compound & case & method & remark & result \\
\hline
β-Ga$_2$O$_3$ (010) surface without adsorbates & N atom (in C4H12N2Si; bonded to 2 C and Si, and to Ga of the surface) of reacted SiH(NMe2)3 (split into C4H12N2Si (on Ga and O), H (on Ga) and C2H6N (on Ga)), adsorption density 0.73 nm⁻² & r2SCAN+rVV10 & the surface is metastable, as it has a lower form; other products may be lower & d$_{min}$(N–C) 1.49 Å; length of the longest nitrogen–carbon bond 1.50 Å; bond distance R(N–Si) 1.81 Å; distance from adsorbate N to the bonded surface Ga atom 1.99 Å; perpendicular height above the outermost heavy atom of the adsorbate-free substrate 1.5 Å \\
F-covered Si(100)-p(2×1) with all dimers doubly occupied (one F per dimer Si) & N atom (bonded to 2 C and Ta, and to Si of the surface) of intact adsorbed Ta(NMe2)5, adsorption density 0.85 nm⁻² & r2SCAN+rVV10 & at best metastable, as a reacted form is lower & d$_{min}$(N–C) 1.47 Å; length of the longest nitrogen–carbon bond 1.49 Å; bond distance R(N–Ta) 2.38 Å; distance from adsorbate N to the bonded surface Si atom 1.88 Å; perpendicular height above the outermost heavy atom of the adsorbate-free substrate 0.3 Å \\
hydroxylated α-cristobalite SiO$_2$(101) (single silanols, 4.9 OH/nm²) & N atom (in a molecule with no bond to the surface; bonded to 3 C; accepting an H bond from O; one of 2 alike) of intact adsorbed tetramethylethylenediamine, adsorption density 0.61 nm⁻² & r2SCAN+rVV10 & - & d$_{min}$(N–C) 1.46 Å; length of the longest nitrogen–carbon bond 1.47 Å; H-to-acceptor distance in the hydrogen bond received from oxygen 1.61 Å; perpendicular height above the outermost heavy atom of the adsorbate-free substrate 2.2 Å \\
Si$_{0.5}$Ge$_{0.5}$(100) with every Si–Ge dimer saturated by OH (on Si) and H (on Ge), adjacent dimers in a row oppositely oriented & N atom (in C11H24N3Zr; bonded to 2 C and Zr; one of 2 alike) of reacted ZrCp(NMe2)3 (turned into C11H24N3Zr (with H from the slab, on O)), adsorption density 0.82 nm⁻² & r2SCAN+rVV10 & one random arrangement of the alloy; other products may be lower & d$_{min}$(N–C) 1.43 Å; length of the longest nitrogen–carbon bond 1.44 Å; bond distance R(N–Zr) 2.09 Å; perpendicular height above the outermost heavy atom of the adsorbate-free substrate 1.4 Å \\
hydroxylated wz-ZnO(0001) (5.6 μ-OH nm⁻²) & N atom (in C4H12GaN2; bonded to 2 C and Ga, and to Zn of the surface) of the adsorbed product of the step O-H* + Ga(NMe2)3 → O-Ga(NMe2)2* + HNMe2, adsorption density 0.92 nm⁻² & r2SCAN+rVV10 & the slab has an unscreened polarization field; the product may have lower forms & d$_{min}$(N–C) 1.46 Å; length of the longest nitrogen–carbon bond 1.47 Å; bond distance R(N–Ga) 2.00 Å; distance from adsorbate N to the bonded surface Zn atom 2.03 Å; perpendicular height above the outermost heavy atom of the adsorbate-free substrate 0.9 Å \\
hydroxylated α-Al$_2$O$_3$(0001) (15.3 bridging OH/nm²) & N atom (in a molecule with no bond to the surface; bonded to 2 C and Hf; accepting an H bond from O; one of 4 alike) of intact adsorbed Hf(NEtMe)4, adsorption density 0.73 nm⁻² & r2SCAN+rVV10 & - & d$_{min}$(N–C) 1.46 Å; length of the longest nitrogen–carbon bond 1.47 Å; bond distance R(N–Hf) 2.07 Å; H-to-acceptor distance in the hydrogen bond received from oxygen 2.24 Å; perpendicular height above the outermost heavy atom of the adsorbate-free substrate 3.1 Å \\